| compound | case | method | remark | result |
|---|---|---|---|---|
| gas-phase reaction ZnBr2 + H2S → ZnBr(SH) + HBr | - | PBE0-D3(BJ) | not checked against measurements | enthalpy of reaction at 298 K 45.0 kJ/mol; reaction entropy change at 298 K, 1 bar 12 J/(mol K) |
| gas-phase reaction MeCpH → cyclo[C(CH2)CH2CHCHCH] + H | MeCpH: 1-methylcyclopentadiene | ωB97M(2)//PBE0-D3(BJ) | not checked against measurements | enthalpy of reaction at 298 K 346.3 kJ/mol |
| gas-phase reaction SiH3OCH3 → SiH3O + CH3 | - | ωB97M-V//PBE0-D3(BJ) | not checked against measurements | enthalpy of reaction at 298 K 388.3 kJ/mol |
| the gas-phase reaction GeH3(OiPr) → GeH2 + iPrOH | - | ωB97M(2)//PBE0-D3(BJ) | not checked against measurements | enthalpy of reaction at 298 K 176.0 kJ/mol |
| gas-phase protolysis Rh(acac)3 + CH3OH → Rh(CH3O)(acac)2 + Hacac | Hacac: acetylacetone (enol), acac: acetylacetonate | PBE0-D3(BJ)//ωB97X-D3(BJ) | the same calculation in ωB97M-V missed its lab check on transition metals' reaction enthalpies | ΔH$_{rxn}$ at 298 K 142.8 kJ/mol |
| the gas-phase reaction SiPh(OMe)3 → SiHPh(OMe)2 + HCHO | - | ωB97M(2)//PBE0-D3(BJ) | not checked against measurements | enthalpy of reaction at 298 K 203.0 kJ/mol |
| gas-phase reaction Hf(OMe)3(OEt) → Hf(OH)(OMe)3 + C2H4 | - | ωB97M(2)//PBE0-D3(BJ) | not checked against measurements | enthalpy of reaction at 298 K 64.2 kJ/mol |
| gas-phase reaction SiCl(CH3)3 + cyclo[CH2SiH2CH2SiH2] → Si(CH3)3(CH2SiH2CH2SiH2Cl) | second reactant: a molecular model of a carbosilane ring of two Si; surface modeled: a low-k organosilicate | ωB97M-V//ωB97X-D3(BJ) | not checked against measurements | ΔH$_{rxn}$ at 298 K -77.6 kJ/mol; reaction Gibbs energy Δ$_{r}$G at 100 °C and 1 bar -18.6 kJ/mol; reaction Gibbs energy Δ$_{r}$G at 200 °C and 1 bar -1.6 kJ/mol; reaction Gibbs energy Δ$_{r}$G at 300 °C and 1 bar 15.4 kJ/mol; reaction Gibbs energy Δ$_{r}$G at 400 °C and 1 bar 32.4 kJ/mol |